Simulation summary

| formula | system | functional | remark | intrinsic coercive field from the maximum slope of the switching path, forward [MV/cm] | intrinsic E_c from the steepest slope of the path (backward) [MV/cm] |
|---|---|---|---|---|---|
| polar orthorhombic (Pca21) Hf0.5Zr0.5O2 with Nb on 6.25% of the cation sites and N on 3.12% of the anion sites | stress-free, one quasi-random Hf15Zr15Nb2O62N2 cell, uniform polarization reversal with the polar and spacer layers swapping roles | r2SCAN+rVV10 | this method missed its lab check; another path to the same state is lower; real films switch at far lower fields | 14.2 | 14.6 |
| HfO2:(Sc,F) in the polar Pca2₁ phase, 3.12% cation-site Sc and 1.56% anion-site F | no applied stress, one quasirandom Hf31ScO63F supercell, single-domain homogeneous reversal, Pbcm-mediated, O crossing from one side of the cation planes to the other | LDA | the same calculation in r2SCAN+rVV10 missed its lab check; real films switch at far lower fields | 18.0 | 18.0 |
| polar orthorhombic (Pca21) Hf0.5Zr0.5O2 with Sc on 6.25% of the cation sites and Ta on 6.25% of the cation sites | stress-free, one quasi-random Hf14Zr14Sc2Ta2O64 cell, uniform polarization reversal with oxygen crossing the cation planes, through Pbcm | r2SCAN+rVV10 | this method missed its lab check; real films switch at far lower fields | 15.7 | 15.7 |
| polar Pca2₁ HfO2 containing Al on 6.25% of cation sites together with compensating O-site vacancies on 1.56% of O sites | (001) film, -1% biaxial strain, Hf30Al2O63 SQS cell, homogeneous polarization switching via Pbcm with O crossing the cation planes | LDA | the same calculation in r2SCAN+rVV10 missed its lab check; real films switch at far lower fields | 19.6 | 16.3 |
| Y- and Ta-codoped o-HfO2 (Pca2₁), Y at 6.25% and Ta at 6.25% of the cation sublattice | stress-free, single Hf28Y2Ta2O64 special quasirandom structure, collective polarization reversal through the nonpolar tetragonal intermediate | PBEsol | the same calculation in r2SCAN+rVV10 missed its lab check; real films switch at far lower fields | 16.2 | 16.9 |
| wurtzite Al0.67Sc0.33N with Ti on 2.08% of the cation sites and C on 2.08% of the anion sites | σ = 0, Al31Sc16TiCN47 SQS (one configuration), homogeneous P reversal, wurtzite → h-BN-like → inverted wurtzite | PBEsol | the same calculation in r2SCAN+rVV10 missed its lab check; real films switch at far lower fields | 8.3 | 7.9 |
| (Mg, V)-codoped w-AlN with Mg on 4.17% and V on 2.08% of cation sites | σ = 0, Al45Mg2VN48 SQS (one configuration), homogeneous P reversal, wurtzite → h-BN-like → inverted wurtzite | r2SCAN | the same calculation in r2SCAN+rVV10 missed its lab check; real films switch at far lower fields | 28.9 | 28.8 |
| Y- and Ta-codoped o-ZrO2 (Pca2₁), Y at 6.25% and Ta at 6.25% of the cation sublattice | film orientation (001), biaxial strain -2%, one Zr28Y2Ta2O64 SQS, switching path: uniform, via tetragonal | r2SCAN+rVV10 | this method missed its lab check; real films switch at far lower fields | 11.2 | 10.0 |
| La- and Ta-codoped o-HfO2 (Pca2₁), La at 6.25% and Ta at 6.25% of the cation sublattice | fully relaxed at zero stress, one Hf28La2Ta2O64 special quasirandom structure, uniform switching path that exchanges the polar and spacer layers | r2SCAN | the same calculation in r2SCAN+rVV10 missed its lab check; another path to the same state is lower; real films switch at far lower fields | 13.4 | 14.3 |
| polar orthorhombic (Pca21) Hf0.5Zr0.5O2 with Gd on 6.25% of the cation sites and compensating vacancies on 1.56% of the O sites | (001) film at 0% biaxial strain, one quasi-random Hf15Zr15Gd2O63 cell, uniform polarization reversal with oxygen crossing the cation planes, through Pbcm | LDA | the same calculation in r2SCAN+rVV10 missed its lab check; real films switch at far lower fields | 17.6 | 17.1 |
| polar orthorhombic (Pca21) HfO2 with Lu on 12.5% of the cation sites and Nb on 12.5% of the cation sites | stress-free, one quasi-random Hf24Lu4Nb4O64 cell, uniform polarization reversal through the tetragonal structure | r2SCAN | the same calculation in r2SCAN+rVV10 missed its lab check; real films switch at far lower fields | 12.3 | 13.7 |
| Ga- and Ta-codoped o-Hf0.5Zr0.5O2 (Pca2₁), Ga at 6.25% and Ta at 6.25% of the cation sublattice | fully relaxed at zero stress, one Hf14Zr14Ga2Ta2O64 special quasirandom structure, uniform switching path that exchanges the polar and spacer layers | LDA | the same calculation in r2SCAN+rVV10 missed its lab check; another path to the same state is lower; real films switch at far lower fields | 17.9 | 15.9 |
| polar orthorhombic (Pca21) ZrO2 with Y on 3.12% of the cation sites and Nb on 3.12% of the cation sites | stress-free, one quasi-random Zr30YNbO64 cell, uniform polarization reversal with oxygen crossing the cation planes, through Pbcm | r2SCAN | the same calculation in r2SCAN+rVV10 missed its lab check; real films switch at far lower fields | 14.6 | 14.7 |
| polar orthorhombic (Pca21) Hf0.5Zr0.5O2 with Ta on 3.12% of the cation sites and N on 1.56% of the anion sites | stress-free, one quasi-random Zr16Hf15TaO63N cell, uniform polarization reversal with oxygen crossing the cation planes, through Pbcm | LDA | the same calculation in r2SCAN+rVV10 missed its lab check; real films switch at far lower fields | 18.9 | 18.3 |
| wurtzite-structure AlN with 4.17% of its cation sites occupied by B | σ = 0, Al46B2N48 SQS (one configuration), homogeneous P reversal, wurtzite → h-BN-like → inverted wurtzite | r2SCAN | the same calculation in r2SCAN+rVV10 missed its lab check; real films switch at far lower fields | 34.0 | 34.0 |
| polar Pca2₁ Hf0.5Zr0.5O2 containing Ca on 3.12% of cation sites together with compensating O-site vacancies on 1.56% of O sites | stress-free, single Zr16Hf15CaO63 special quasirandom structure, collective polarization reversal through the nonpolar tetragonal intermediate | r2SCAN | the same calculation in r2SCAN+rVV10 missed its lab check; real films switch at far lower fields | 10.0 | 8.9 |
| polar orthorhombic (Pca21) ZrO2 with Y on 12.5% of the cation sites and Mo on 6.25% of the cation sites | stress-free, one quasi-random Zr26Y4Mo2O64 cell, uniform polarization reversal with the polar and spacer layers swapping roles | r2SCAN | the same calculation in r2SCAN+rVV10 missed its lab check; real films switch at far lower fields | 6.1 | 6.2 |
| HfO2:(Y,F) in the polar Pca2₁ phase, 3.12% cation-site Y and 1.56% anion-site F | no applied stress, one quasirandom Hf31YO63F supercell, single-domain homogeneous reversal, Pbcm-mediated, O crossing from one side of the cation planes to the other | PBEsol | the same calculation in r2SCAN+rVV10 missed its lab check; real films switch at far lower fields | 17.7 | 17.6 |
| polar orthorhombic (Pca21) HfO2 with Lu on 6.25% of the cation sites and Nb on 6.25% of the cation sites | stress-free, one quasi-random Hf28Lu2Nb2O64 cell, uniform polarization reversal with oxygen crossing the cation planes, through Pbcm | PBEsol | the same calculation in r2SCAN+rVV10 missed its lab check; real films switch at far lower fields | 17.9 | 17.9 |
| Al0.67Sc0.33N (wurtzite), O content 12.5% of anion sites, compensating cation vacancies 4.17% of cation sites | σ = 0, Al30Sc16N42O6 SQS (one configuration), homogeneous P reversal, wurtzite → h-BN-like → inverted wurtzite | r2SCAN | the same calculation in r2SCAN+rVV10 missed its lab check; real films switch at far lower fields | 14.5 | 14.2 |
| polar orthorhombic (Pca21) ZrO2 with Sr on 3.12% of the cation sites and compensating vacancies on 1.56% of the O sites | (111) film at +3% biaxial strain, one quasi-random Zr31SrO63 cell, uniform polarization reversal with the polar and spacer layers swapping roles | PBEsol | the same calculation in r2SCAN+rVV10 missed its lab check; real films switch at far lower fields | 5.8 | 4.5 |
| polar Pca2₁ Hf0.5Zr0.5O2 containing Mg on 3.12% of cation sites together with compensating O-site vacancies on 1.56% of O sites | (001) film, 0% biaxial strain, Zr16Hf15MgO63 SQS cell, homogeneous polarization switching via Pbcm with O crossing the cation planes | r2SCAN+rVV10 | this method missed its lab check; real films switch at far lower fields | 15.7 | 15.7 |
| wurtzite AlN with Sc on 16.7% of the cation sites | (0001) film at +2% biaxial strain, one quasi-random Al40Sc8N48 cell, uniform polarization reversal through the layered hexagonal structure | LDA | the same calculation in r2SCAN+rVV10 missed its lab check; real films switch at far lower fields | 18.0 | 18.0 |
| polar Pca2₁ ZrO2 containing Pb on 9.38% of cation sites together with compensating O-site vacancies on 4.69% of O sites | no applied stress, one quasirandom Zr29Pb3O61 supercell, single-domain homogeneous reversal, Pbcm-mediated, O crossing from one side of the cation planes to the other | PBEsol | the same calculation in r2SCAN+rVV10 missed its lab check; real films switch at far lower fields | 12.9 | 14.2 |
| polar orthorhombic (Pca21) HfO2 | (101) film at +1% biaxial strain, uniform polarization reversal with oxygen crossing the cation planes, through Pbcm | r2SCAN | the same calculation in r2SCAN+rVV10 missed its lab check; real films switch at far lower fields | 19.4 | 19.4 |
| polar orthorhombic (Pca21) ZrO2 with Sc on 3.12% of the cation sites and Ta on 3.12% of the cation sites | stress-free, one quasi-random Zr30ScTaO64 cell, uniform polarization reversal through the tetragonal structure | r2SCAN | the same calculation in r2SCAN+rVV10 missed its lab check; real films switch at far lower fields | 10.2 | 10.6 |
| wurtzite-structure AlN with 16.7% of its cation sites occupied by B | (0001) film, +2% biaxial strain, Al40B8N48 SQS cell, homogeneous polarization switching via the h-BN-like structure | LDA | the same calculation in r2SCAN+rVV10 missed its lab check; real films switch at far lower fields | 31.1 | 31.0 |
| wurtzite-structure Al0.83Sc0.17N with 12.5% of its cation sites occupied by Y | σ = 0, Al34Sc8Y6N48 SQS (one configuration), homogeneous P reversal, wurtzite → h-BN-like → inverted wurtzite | LDA | the same calculation in r2SCAN+rVV10 missed its lab check; real films switch at far lower fields | 13.8 | 15.4 |
| (Zn, Mo)-codoped w-GaN with Zn on 6.25% and Mo on 2.08% of cation sites | σ = 0, Ga44Zn3MoN48 SQS (one configuration), homogeneous P reversal, wurtzite → h-BN-like → inverted wurtzite | PBEsol | the same calculation in r2SCAN+rVV10 missed its lab check; real films switch at far lower fields | 33.7 | 34.7 |
| polar Pca2₁ ZrO2 containing Sc on 6.25% of cation sites together with compensating O-site vacancies on 1.56% of O sites | (001) film, 0% biaxial strain, Zr30Sc2O63 SQS cell, homogeneous polarization switching via Pbcm with O crossing the cation planes | r2SCAN+rVV10 | this method missed its lab check; real films switch at far lower fields | 14.9 | 14.6 |
| polar orthorhombic (Pca21) ZrO2 with Ti on 6.25% of the cation sites | (111) film at +2% biaxial strain, one quasi-random Zr30Ti2O64 cell, uniform polarization reversal with the polar and spacer layers swapping roles | LDA | the same calculation in r2SCAN+rVV10 missed its lab check; real films switch at far lower fields | 6.9 | 6.9 |
| Gd- and Ta-codoped o-ZrO2 (Pca2₁), Gd at 12.5% and Ta at 12.5% of the cation sublattice | stress-free, single Zr24Gd4Ta4O64 special quasirandom structure, collective polarization reversal through the nonpolar tetragonal intermediate | LDA | the same calculation in r2SCAN+rVV10 missed its lab check; real films switch at far lower fields | 7.8 | 8.3 |